[rev-vdW-DF2] TiF adsorbed on Al-terminated γ-TiAl(110): shortest adsorbate-surface Ti-Ti bond length = 2.65 Å, d_min(Ti–Al), adsorbate Ti to surface Al = 2.78 Å, internal Ti-F bond length of the adsorbate = 1.79 Å
[rev-vdW-DF2] TiCpCl2 adsorbed on Al-terminated Al3Ti(110): shortest adsorbate-surface Ti-Ti bond length = 3.00 Å, d_min(Ti–Al), adsorbate Ti to surface Al = 3.01 Å, d_min(Cl–Al), adsorbate Cl to surface Al = 2.31 Å, longest intra-adsorbate Ti-C bond length = 2.42 Å, longest C-C bond length in the adsorbate = 1.42 Å, internal Ti-Cl bond length of the adsorbate = 2.52 Å